First-principles data

- alpha-AlF3 (01-12), 5-fold coordinated site, reaction Al(CO)2* + 3 F* → Al vacancy + AlF3(CO)2(g) at a top Al atom (originally bonded to 5 F), simulation cell with a 1.92 nm² cross-section parallel to the surface: RPBE//r²SCAN+rVV10 (remark: not checked against measurements; a state may be metastable) energy cost of releasing the etch product from the surface into the gas phase 0.55 eV
- (100)-oriented β-ZrF4 surface, reaction ZrBr3* + F* → Zr vacancy + ZrFBr3(g) at a top Zr atom (originally bonded to 6 F), simulation cell with a 1.54 nm² cross-section parallel to the surface: rev-vdW-DF2//r²SCAN+rVV10 (remark: not checked against measurements; a state may be metastable) energy cost of releasing the etch product from the surface into the gas phase 1.86 eV
- clean (10-10)-oriented slab of wurtzite ZnO, reaction ZnCl2(CO)* + 2 H* (on O) → Zn vacancy holding 2 H + ZnCl2(CO)(g) at a top Zn atom (originally bonded to 3 O), simulation cell with a 1.34 nm² cross-section parallel to the surface: RPBE//r²SCAN+rVV10 (remark: not checked against measurements; a state may be metastable) energy cost of releasing the etch product from the surface into the gas phase 1.60 eV
- fluorinated m-HfO2(-111), F areal density 18.3 × 10¹⁴ cm⁻², reaction HfCl2* + 2 F* → Hf vacancy + HfF2Cl2(g) at a top Hf atom (originally bonded to already come out onto the surface, 6.3 Å from its site, and has 6 F), reconstructed surface, 1.31 nm² cell: rev-vdW-DF2//r²SCAN+rVV10 (remark: not checked against measurements; the surface has many rebuilt forms, and lower ones may exist; the surface is metastable, as it has a lower form) energy cost of releasing the etch product from the surface into the gas phase 2.16 eV
- amorphous form of AlOF, reaction AlBr3* → Al vacancy + AlBr3(g) at a top Al atom (originally bonded to 4 F and 2 O), reconstructed surface, 1.39 nm² cell: rev-vdW-DF2//r²SCAN+rVV10 (remark: not checked against measurements; a state may be metastable; one site of one small amorphous model) energy cost of releasing the etch product from the surface into the gas phase 3.60 eV
- chlorinated (-111) facet of m-HfO2 carrying 9.2 Cl per square nanometre, reaction Hf(PEt3)2* + 4 Cl* → Hf vacancy + HfCl4(PEt3)2(g) at a top Hf atom (originally bonded to 4 O and 3 Cl), simulation cell with a 1.31 nm² cross-section parallel to the surface: r²SCAN+rVV10 (remark: not checked against measurements; crowded by its periodic images; includes the strain of a crowded layer; may include a rearrangement of the surface) energy cost of releasing the etch product from the surface into the gas phase 2.16 eV
- (100) HfF4 with one additional HfF4 unit, reaction Hf(hfac)* + 3 F* → HfF3(hfac)(g) at the added Hf atom (originally bonded to 6 F), simulation cell with a 1.52 nm² cross-section parallel to the surface: RPBE//r²SCAN+rVV10 (remark: not checked against measurements) energy cost of releasing the etch product from the surface into the gas phase 0.01 eV
- (01-12) surface of InF3, reaction In(acac)2* + F* → In vacancy + InF(acac)2(g) at a top In atom (originally bonded to 6 F), simulation cell with a 1.17 nm² cross-section parallel to the surface: HSE06-D3(BJ)//r²SCAN+rVV10 (remark: not checked against measurements; a state may be metastable; crowded by its periodic images) energy cost of releasing the etch product from the surface into the gas phase 3.91 eV
- Y2O3 (bixbyite), (111) surface, no adsorbates, reaction YCl3(PMe3)* + 3 H* (on O) → Y vacancy holding 3 H + YCl3(PMe3)(g) at a top Y atom (originally bonded to 5 O), simulation cell with a 1.94 nm² cross-section parallel to the surface: rev-vdW-DF2//r²SCAN+rVV10 (remark: not checked against measurements; a state may be metastable) energy cost of releasing the etch product from the surface into the gas phase 5.97 eV
- F-terminated β-Ga2O3(010) (11.6 F/nm²), reaction Ga(dmae)2* + F* → Ga vacancy + GaF(dmae)2(g) (dmae = 2-dimethylaminoethoxide) at a top Ga atom (originally bonded to 3 F and 2 O), simulation cell with a 1.37 nm² cross-section parallel to the surface: rev-vdW-DF2//r²SCAN+rVV10 (remark: not checked against measurements; a state may be metastable; the surface is metastable, as it has a lower form) energy cost of releasing the etch product from the surface into the gas phase 4.79 eV
- (0001) surface of fluorinated α-Al2O3, 15.3 F atoms/nm², reaction Al(C2H5)3* → Al vacancy + Al(C2H5)3(g) at a top Al atom (originally bonded to 3 O and 3 F), simulation cell with a 1.37 nm² cross-section parallel to the surface: ωB97M-V//r²SCAN+rVV10 (remark: not checked against measurements) energy cost of releasing the etch product from the surface into the gas phase 1.02 eV
- Cu2O (111) surface, no adsorbates, reaction Cu(OCH3)* + H* (on O) → Cu vacancy holding 1 H + Cu(OCH3)(g) at a top Cu atom (originally bonded to 1 O), simulation cell with a 1.24 nm² cross-section parallel to the surface: HSE06-D3(BJ)//r²SCAN+rVV10 (remark: not checked against measurements; its electronic state is in doubt) energy cost of releasing the etch product from the surface into the gas phase 3.35 eV